Calculated properties

Formula & Case & Theory & Remark & Result \\
\hline
one Hf atom on free-standing monolayer 1T-ZrS2 with one S vacancy in the upper face & - & rev-vdW-DF2 on r²SCAN+rVV10 geometries & not checked against measurements; may not be converged; a trap on the path costs more to leave; assumes that the spin changes freely & penetration barrier from above, relative to the landing site 1.11 eV; energy barrier for penetration through the sheet from below, measured from the landing site 1.71 eV \\
rutile TiO$_2$ & substitutional B impurity at the O site (B$_{\mathrm{O}}$) & HSE06 hybrid DFT & this charge state isn't settled & nearest-neighbour distance d$_{NN}$ of B (neighbour: O), charge +5 1.48 angstrom; magnitude of the B displacement from its lattice site for defect charge +5 1.78 angstrom; nearest-neighbour distance d$_{NN}$ of B (neighbour: O), charge +4 1.46 angstrom; magnitude of the B displacement from its lattice site for defect charge +4 1.80 angstrom \\
surface reaction CHCHCHCHCCHC_ads → CCHCHCHCCHC_ads + H_ads on single-crystal Ru(10$\bar{1}$1) & - & harmonic transition-state theory on r²SCAN+rVV10//rev-vdW-DF2 & the same calculation in rev-vdW-DF2 missed its lab check on barriers & log10 of the forward rate constant in s⁻¹ at 200 °C 12.4; log10 of the forward rate constant in s⁻¹ at 300 °C 12.6; log10 of the forward rate constant in s⁻¹ at 400 °C 12.7; log₁₀(k_−1/s⁻¹), reverse step, per site with θ = 1 for each reacting adsorbate, T = 300 °C 4.8 \\
clean Cu(100) & reaction HfCl4 → HfCl3* + Cl*, cell footprint 1.01 nm² & rev-vdW-DF2//r²SCAN+rVV10 & r2SCAN+rVV10 missed its lab check on barriers & activation energy from the adsorbed state 0.28 eV; transition-state energy relative to the separated reactants -0.81 eV \\